Calculated properties

Calculations on the gas-phase reaction SiCl3N(CH3)2 → SiCl3N(CH2)(CH3) + H with a collision-limit estimate on ωB97M(2)//PBE0-D3(BJ) with Lindemann falloff (remark: not checked against measurements) yield a log₁₀ kub (s⁻¹), upper bound at T = 300 °C and p(N2) = 100 Pa of -18.2.
Calculations on the aqueous cleavage of the Si-Si bond of SiF3-SiH3 (a cluster model of silicon) by OH⁻ (3 further explicit waters, etchant at 1 mol/L, an alternative to the lowest path found, associative path) with PBE0-D3(BJ)/SMD//B3LYP-D4 (remark: this method missed its lab check; rough, as a constrained structure stands in for a saddle) yield an activation free energy at 25 °C (largest rise from the reactants or any earlier minimum) of 76.7 kJ mol⁻¹.
With r²SCAN-D4//PBE0-D3(BJ), we obtain for the gas-phase reaction SiH2(thf) → SiH2 + THF (thf: tetrahydrofuran) (remark: not checked against measurements) a bond dissociation enthalpy (BDE) at 298 K of 102.3 kJ mol⁻¹.
Calculations on a C interstitial adjacent to substitutional Ga (C_i–Ga_Si) in diamond cubic elemental silicon (in its lowest form at each charge) with DD-r²SCAN yield a defect relaxation volume for q = 0 of 10.9 Å^3, a (dE_f/dε_∥)_min over orientations, (001) biaxial strain, tension positive, q = 0 of -162 meV/%, a biaxial strain coefficient of the defect formation energy ((001) plane, tensile positive), highest value over all orientations, charge state 0 of 68 meV/%, a rate of change of the formation energy with uniaxial-stress tensile strain along [110], q = 0, lowest value over orientations of -76 meV/% and a dE_f/dε for uniaxial stress ∥ [110] (ε > 0 in tension, q = 0, max. over orientations) of 100 meV/%.